Calculated properties

IIn4O4P [C2/m, monoclinic] by LDA => density of states within about 0.2 eV of the Fermi energy 0.358 states/eV per atom
La2GeMoN4 [P-6m2] by PBE (remark: doubtful) => density of states within about 0.2 eV of the Fermi energy 0.258 states/eV per atom